Q: What does r2SCAN give for Sc2Ni15Ir2 [R-3m]?
A: The volume per atom is 12.2 Å³/atom.

Q: What does r2SCAN give for In3La9N2 [P-3m1]?
A: The volume per atom is 29.0 Å³/atom.

Q: What does r2SCAN give for K3CdF6 [P-1]?
A: The volume per atom is 17.8 Å³/atom.

Q: What does r²SCAN+rVV10 give for Ag2PtBr5 [Cmcm]?
A: The volume per atom is 26.9 Å³/atom.

Task: estimate the r2SCAN result for MgPa8S17 [C2/m].
Answer: volume per atom 22.7 Å³/atom

Q: What does r2SCAN give for AgPt2Y [I4/mmm]?
A: The volume per atom is 18.1 Å³/atom.

Q: What does r2SCAN give for F7K3Mg2 [I4/mmm]?
A: The volume per atom is 13.8 Å³/atom.

Q: What does r2SCAN give for O12PaTe3Tl2 [R-3m]?
A: The volume per atom is 16.6 Å³/atom.

Task: estimate the r2SCAN result for MnNiRuSn [F-43m].
Answer: volume per atom 14.5 Å³/atom

Task: estimate the r2SCAN result for AuTi3N2 [P63/mmc].
Answer: volume per atom 12.1 Å³/atom

Q: What does r2SCAN give for AgBaPRu [P4/nmm]?
A: The volume per atom is 23.5 Å³/atom.

Task: estimate the r2SCAN result for F6LiScSr [P-31c].
Answer: volume per atom 14.1 Å³/atom